| formula | symmetry | functional | remark | mixing energy relative to AlP and AlAs in the F-43m structure [meV atom⁻¹] |
|---|---|---|---|---|
| Al2AsP | P-4m2 | HSEsol | doubtful: it includes the strain energy of another functional's geometry | 6.689 |
| ordered AlAs0.75P0.25 | P-43m, no. 215 | HSEsol | doubtful: it includes the strain energy of another functional's geometry | 4.870 |
| Al4AsP3 | P-43m | HSE06 | doubtful: it includes the strain energy of another functional's geometry | 5.419 |
| Al6AsP5 | Cm, no. 8 | optB88-vdW | doubtful: it includes the strain energy of another functional's geometry | 2.566 |